Computed values

cubic Dy₂O₃, Sb_Dy, site at 0 0 0, multiplicity 8, Wyckoff letter a by r2SCAN with HSE06 band edges (remark: 4f levels left out) -> (0/2+) CTL above the VBM 3.12 eV, (0/2+) CTL below the CBM 2.36 eV, (2-/0) CTL above the VBM 4.54 eV, (2-/0) CTL below the CBM 0.94 eV
CaF₂ [Fm-3m], nearest-neighbor v_Ca–O_F pair by HSE06 (remark: O_F–v_Ca(-3) may not be converged; O_F–v_Ca can rearrange into a lower defect) -> pair binding energy (Fermi level at the conduction band minimum, positive = bound) -1.77 eV
orthorhombic SiP₂ [Pbam], C_P, Wyckoff position 4h (0.04, 0.88, 0.5) by HSE06 -> (1-/0) CTL above the VBM 0.67 eV, (1-/0) CTL below the CBM 1.20 eV
Bi₃O₂S₃ [I4/mmm], neutral v_O, O-rich conditions by r2SCAN+rVV10 -> formation energy E_f 3.55 eV
quartz (SiO₂) [P3₂21], nearest-neighbor Cuᵢ–Mg_Si pair by HSE06 (remark: Mg_Si–Cu_i can rearrange into a lower defect; the host may rearrange around Mg_Si(+1); a lower state of Mg_Si(+1) may be missing) -> pair binding energy (Fermi level at the valence band maximum, positive = bound) 0.76 eV
CsOH·3H₂O (001) surface [P2₁/c], terminated by H over H, from the bulk band edges by r2SCAN+rVV10 -> valence band maximum below the vacuum level 5.64 eV
Pt₆Si₅ [P2₁/m], neutral v_Pt, 2e site (0.01, 0.25, 0.28), under Pt-rich conditions by r2SCAN -> unrelaxed defect formation energy 2.19 eV, change in net magnetic moment 0.0 μ_B
Ni₃Fe (20-1) surface [C2/m], terminated by Ni over Ni and Ni by r2SCAN -> vacuum work function 4.57 eV